{"compound": "Cd2Ge3", "space_group": "C2/m", "method": "HSE12s", "theoretical electronic band gap [eV]": 0.00}
{"compound": "CdZnPbSe4", "space_group": "I-4", "method": "TASK", "theoretical electronic band gap [eV]": 1.04}
{"compound": "C21H12OTe2", "space_group": "P2/c", "method": "r2SCAN+rVV10", "remark": "doubtful: the cells may differ in a second way, such as a distortion that only some of them made, so their differences needn't come from the stated change", "theoretical electronic band gap [eV]": 0.67}
{"compound": "spinel magnesium indium selenide", "method": "rev-vdW-DF2", "theoretical electronic band gap [eV]": 0.70}
{"compound": "Sc2Zr2Se3S3", "space_group": "Pm", "method": "PBEsol", "theoretical electronic band gap [eV]": 0.00}
{"compound": "Mo3Rh2Ni", "space_group": "P-6m2", "method": "vdW-DF-cx", "theoretical electronic band gap [eV]": 0.00}
{"compound": "MgAl2HfO6", "space_group": "P-3m1", "method": "B3PW91", "theoretical electronic band gap [eV]": 3.59}
{"compound": "In3Al2PSb4", "space_group": "C2", "system": "+3% biaxial strain in the (001) plane", "method": "GW (G0W0@r2SCAN)", "theoretical electronic band gap [eV]": 0.81}
{"compound": "Ba2CdUO6", "space_group": "Fm-3m", "method": "r²SCAN", "theoretical electronic band gap [eV]": 2.05}
{"compound": "MgSiO3", "space_group": "Pbca", "system": "+1.5% shear strain between [010] and [001]", "experiment": "unstrained MgSiO3 (enstatite, Pbca): band gap = 8.8 eV (300 K, normal-incidence specular reflectance)", "method": "PBEsol+D3(BJ)", "theoretical electronic band gap [eV]": 4.70}
{"compound": "HfPt2Se5Te", "space_group": "P3m1", "method": "r2SCAN-L", "theoretical electronic band gap [eV]": 0.00}
{"compound": "Zn4InPbSi2As8", "space_group": "Amm2", "system": "-1% uniaxial deformation along [010]", "method": "PBEsol", "theoretical electronic band gap [eV]": 0.00}